Calculated properties

1. Ni2Te (space group Cmcm), on the lattice of Ni2Se: HSE03 density of states within about 0.2 eV of the Fermi level 0.615 states/eV per atom
2. Ag1 In1 O1 S1 (space group #14), at the lattice parameters of AgGaOS: r2SCAN onset of strong absorption (10 per μm) 2.966 eV, reflectance at 589 nm 19.92 %, refractive index at 589 nm 2.586, extinction coefficient at 589 nm 0.242, refractive index at 193 nm 1.754, extinction coefficient at 193 nm 1.354
3. Co3 Nb1 Ti2 (space group #38): r2SCAN density of states within about 0.2 eV of the Fermi level 0.942 states/eV per atom, spin polarisation near the Fermi level -27.42 %, largest spin moment on one atom 1.616 μB
4. C1 Si13 (space group #44), under an applied pressure of 5 GPa: MACE-MPA-0 (machine-learned potential) volume 17.9 Å³ per atom